We ran PBEsol with the coupling to phonons on LiCaLaIr3 [R3m] and found that its Sommerfeld coefficient γ is 29.67 mJ/(mol K²).

We ran r2SCAN+rVV10 on AlSeBr [Pmn2_1] and found that its volume is 27.6 Å³ per atom.

When CaLuNi [Cmcm] is calculated with r²SCAN, the share of sunlight that a flat surface absorbs is 38 %, the plasmonic quality −ε1/ε2 at 633 nm is 0.48, the reflectance at 633 nm is 56 %, the transmittance of daylight through a film 10 nm thick is 37 %, the contrast of the reflectance between polarisations at 633 nm is 12 points and the mean ε2 of the transitions between bands from 800 to 2500 nm is 37.2.

When K3SrB5O10 [P-1] is calculated with r2SCAN+rVV10 (remark: without LO-TO splitting), the highest zone-center phonon frequency is 1502 cm⁻¹.

We ran PBE on Na2SbBr4 [I4/mmm] (wavelength: 633, thickness: 10) and found that its least plasma energy over polarisations is 0.10 eV, its width of the clear window above the lowest plasmon is 0.32 eV, its reflectance at 633 nm is 64 %, its plasmonic quality −ε1/ε2 at 633 nm is 0.00, its lightness L* is 69 and its redness a* is 25.

We ran r2SCAN+rVV10 on HBTeO4 [P1] and found that its calculated band gap is 4.16 eV.

We ran r2SCAN+rVV10 on Na2PtAs2 [Cmcm] and found that its net magnetic moment is 0.00 μB per atom.

We ran a switching path (energies and Berry phases in r2SCAN) on Ag2HgI4 [Pmn2_1] and found that its ideal switching field is 52.5 MV/cm.

When Tl2GeF6 [Fm-3m] is calculated with HSE06, the calculated least direct gap is 5.93 eV.

We ran r2SCAN+rVV10 on Ba2N3 [P-1] and found that its formation energy is -0.70 eV per atom.

When Hg4B4O8·H2O [C2] is calculated with G0W0@r2SCAN, the calculated excess of the least direct gap over the band gap by G0W0, before the exciton is 0.03 eV.

We ran Boltzmann equation in PET-MAD, on a structure that the potential relaxed and DFT didn't on SrSe3 [P-42_1m] (temperature: 300) and found that its share of the lattice thermal conductivity that is tunnelling between modes at 300 K by the Boltzmann equation in a learned potential is 16 %, its share of the heat-carrying phonons' scattering that is by four-phonon collisions at 300 K by the Boltzmann equation in a learned potential is 9 % and its free path beyond which half of the heat is carried at 300 K by the Boltzmann equation in a learned potential is 7.2 nm.

Measurements on PbI2 (2H, P-3m1) find an electronic permittivity of 6.1 (in the basal plane). When PbI2 [P-3m1] is calculated with r²SCAN, the electronic permittivity by r2SCAN is 5.57.

We ran r²SCAN on NaMgP [P-62m] and found that its density is 2.19 g/cm³ and its cohesive energy is 2.71 eV/atom.

We ran r²SCAN on LaNiPO [P4/nmm] and found that its plasma energy in r2SCAN is 4.00 eV, its resistivity at 300 K of a square wire 8 nm wide in r2SCAN is 51.4 μΩ cm, its phonon-limited resistivity at 77 K by Ziman's formula in r2SCAN is 12.09 μΩ cm, its rise of the phonon-limited resistivity with temperature at 300 K is 0.35 % per K, its Drude lifetime of the electrons at 300 K in r2SCAN is 5.2 fs and its ratio of the highest to the lowest resistivity by direction in r2SCAN is 165.91.

We ran r²SCAN on cubic Laves phase LaRu2 (remark: the magnetic order is undecided) and found that its largest atomic moment is 0.18 μB, its magnetisation is 0.06 T, its size of the spin polarisation at Fermi level is 43 % and its lead of parallel spins over the best other order is 2 meV per magnetic atom.

We ran r2SCAN+rVV10 on Ge2OF2 [C2/m] and found that its net magnetic moment is 0.00 μB per atom.

We ran r2SCAN, static, by perturbation theory on Zn4Si2O7(OH)2·H2O [Imm2] and found that its powder-averaged static d is 0.33 pm/V and its largest static d for like polarisations is 0.78 pm/V.

We ran HSE06+D3 on LiCaP [Pnma] and found that its calculated band gap is 1.82 eV.

When TbTl7 [Fm-3m] is calculated with a learned potential, at 300 K with vibrations, on a structure that the potential relaxed and DFT didn't, the volume at 300 K with vibrations by a learned potential is 27.02 Å³ per atom.

When HgSbF3 [R3m] is calculated with rev-vdW-DF2, the formation energy is -1.81 eV per atom.

When Zn2BeSe3 [Imm2] is calculated with a calculation of effective masses (r2SCAN on HSE06's structure, without spin-orbit coupling), the mean hole mass in r2SCAN is 0.52 mₑ, the density-of-states mass of the electrons is 0.17 mₑ, the electron mass in the lightest direction is 0.17 mₑ, the electron mass in the heaviest direction is 0.18 mₑ, the electrons' distance to the next band at their edge is 1.57 eV and the density-of-states mass of the holes is 0.85 mₑ.

When Cs2LiAgBr4 [P-4m2] is calculated with r²SCAN, the formation energy is -1.55 eV per atom.

We ran PBEsol on HfZrN [P3m1] and found that its density is 10.07 g/cm³ and its states at Fermi level is 1.05 per eV per atom.